First-principles data

amorphous InGaZnO4 of low density (4.75 g/cm³), Zn atom (bonded to 3 O; 2.38 Å from the defect) at interstitial H (charge +1; as a hydroxyl; nearest metals Zn at 2.4 Å, Ga at 2.5 Å, Zn at 2.7 Å, Zn at 3.3 Å and Zn at 3.3 Å)
functional: LAK on r2SCAN geometries
remark: such values missed their lab check; a learned potential made the glass; includes a lasting rearrangement of the glass
quadrupole coupling C_Q of ⁶⁷Zn: 45.7 MHz

amorphous oxide with a metal composition of In:Ga:Zn = 1:3:6, Zn atom (bonded to 4 O; 3.21 Å from the defect) at an O vacancy (charge 0; the missing O was bonded to 1 In and 2 Zn; nearest metals Zn at 1.6 Å, Zn at 1.7 Å, In at 1.9 Å, Zn at 3.0 Å and Zn at 3.0 Å)
functional: HSE06 on r2SCAN geometries
remark: such values missed their lab check; a learned potential made the glass; the sign means little, as η is near 1
quadrupole coupling C_Q of ⁶⁷Zn: -20.7 MHz

amorphous oxide with a metal composition of In:Ga:Zn = 1:1:4, Zn atom (bonded to 4 O; to 5 O without the defect; 2.57 Å from the defect) at an O vacancy (charge 0; the missing O was bonded to 1 In, 1 Ga and 2 Zn; nearest metals Ga at 1.6 Å, Zn at 1.7 Å, In at 2.4 Å, Zn at 2.6 Å and Zn at 3.3 Å)
functional: HSE06 on r2SCAN geometries
remark: such values missed their lab check; a learned potential made the glass
quadrupole coupling C_Q of ⁶⁷Zn: -19.0 MHz